First-principles data

compound & space group & method & remark & result \\
\hline
F6GaInPb & P312 & SCAN+rVV10 & doubtful: it includes the strain energy of another functional's geometry & enthalpy of formation -2.46 eV per atom \\
GeLa2Lu2OSi & Cmmm & SevenNet-l3i5 (machine-learned potential) & - & Hill shear modulus 33.59 GPa; Hill Young's modulus EH 90.11 GPa; highest Gamma-point phonon wavenumber of the calculated cell 327.8 cm^-1; E − E(I4mm ordering) 0.727 meV atom⁻¹; ν_VRH 0.342; polycrystalline longitudinal elastic wave velocity vl 4.282 km s⁻¹ \\
InPS2Se2 & P1 & DFT-HSE06 & doubtful & reciprocal of the direction-averaged inverse hole effective mass 0.809 m_e \\
Ag2CuNTe4 & I-4 & PET-MAD-S 1.6 (machine-learned potential) & doubtful: it relaxed to a cell whose proportions differ from the given one's by over 8% & lowest zone-center optical phonon frequency (negative if imaginary) 24.31 cm^-1 \\